Simulation summary

| compound | case | functional | remark | C_Q(¹⁷O) [MHz] |
|---|---|---|---|---|
| amorphous InGaZnO4 (cooled at 270 K/ps) | O atom (bonded to 2 In and 2 Ga at 1.92 to 2.38 Å), defect-free, quenched sample 5 | r2SCAN with semicore states | such values missed their lab check; a learned potential made the glass | -2.37 |